Calculations on the reaction BHOC(CH3)(CHC(CH3)(O))* → acac* + BH* on Co(0001) (acac: acetylacetonate) with optB88-vdW//rev-vdW-DF2 (remark: not checked against measurements) yield a reaction energy (each species adsorbed separately) of 0.50 eV.
With DFT-r2SCAN, we obtain for GB diffusion of O in the Σ5 (310)[001] symmetric tilt GB of fcc Cu (remark: this method missed its lab check) a segregation energy from its most stable site in bulk Cu (negative if bound) of -1.06 eV.